Simulation summary

Task: estimate the HSE06+D3(BJ) result for Hf4SnS3Se7 (P3m1).
Answer: calculated max. energy gap near EF 0.927 eV and calculated E_LUMO − E_HOMO 0.927 eV

Task: estimate the r²SCAN result for intermetallic Ca2Cu2Sn(100) (C2/c) (14.1 Å slab).
Answer: work function Φ 2.5 eV